With PBEsol, we obtain for the step along [010] on the (100) surface of Co [Fm-3m] (unreconstructed, one layer high, from the vicinal (501) surface with terraces 8.7 Å wide) (remark: the same calculation in r2SCAN+rVV10 missed its lab check) a formation energy per step-edge period of 409 meV and a step energy per unit length of 118.0 meV/Å.
With r2SCAN+rVV10, we obtain for the band of the Al-O stretch of OH bonded to two Al (2 modes per cell) at the reacting site after the step O-SiMe3* + ZnEt2 → O-ZnEt* + SiMe3Et (earlier: SiMe3(NMe2) binds at O-H and loses NMe2 as HNMe2) on hydroxylated α-Al2O3(0001) surface with 15.3 bridging OH groups per nm² (1.4 nm² cell) (remark: such values missed their lab check in r2SCAN+rVV10; the product may have lower forms; less sure, as it couples to atoms that were held) a harmonic vibrational frequency (intensity-weighted average) of 665 1/cm.
With B3LYP-D4/C-PCM, we obtain for the second transition state in the aqueous cleavage of the Si-O bond of Si(OH)3-OSi(CH3)3 (a cluster model of a silylated oxide or low-k film) by water (3 further explicit waters, in pure water, associative path; at this point: H transfer) a Si–O distance to the leaving group of 1.812 Å and an imaginary-mode frequency ν_i (magnitude) of 358 1/cm.
With LDA on r2SCAN+rVV10 geometries, we obtain for a 180° wall with an (010) wall plane in the polar o-phase (Pca2_1) of Zr0.929Si0.071O2 (with the tetragonal pattern reversed and the polar layers in register, which is locally Pbca, one random arrangement of 168 sites) (remark: not checked against measurements) a wall energy of 15 mJ/m².
Calculations on an extra Co atom in amorphous Y2Si2O7 (Fermi level at mid-gap) with r2SCAN (remark: not checked against measurements; a learned potential made the glass) yield a minimum-energy charge state q of 2 e.
With PBEsol + Kubo-Greenwood, we obtain for antisite disorder in Ni2Al3 [P-3m1] (long-range order parameter 0.50, where 1 is ordered and 0 random, atoms at rest, averaged over directions) (remark: not checked against measurements; the lattice partly rebuilt itself on relaxing; not fully relaxed) a residual electrical resistivity of 81.7 μΩ-cm.
Calculations on Na_i–Au_Si in diamond cubic silicon [Fd-3m, #227] (charge -1, spin 1/2, about C1 symmetry, nucleus: Si with 4 Si at 2.33 to 2.36 Å, 5.94 Å from the atom with the most spin) with DD-PBE0 on HSE06 geometries (remark: the isotropic part lacks core polarization) yield an isotropic hyperfine interaction with the ²⁹Si nucleus of -20.3 MHz and a silicon-29 dipolar hyperfine coupling constant (A∥ − A_iso)/2 of -3.48 MHz.
With r2SCAN ΔSCF, we obtain for Mg_In–Be_In in zinc-blende indium(III) phosphide (charge 0, atom: Mg with 3 P at 2.45 to 2.48 Å, part of the defect) (remark: such values missed their lab check, which had only other elements; one k-point can split like atoms by about 0.3 eV; the frozen core may make Mg's shifts 10 to 20% too large) a Mg 2p BE shift referenced to the magnesium-on-indium defect with charge -1 of 0.98 eV, an initial-state Mg 2p binding-energy shift with respect to the Mg_In defect with charge -1 of 0.96 eV and a final-state relaxation contribution to the Mg 2p BE shift (reference: Mg on the In sublattice at charge -1) of 0.02 eV.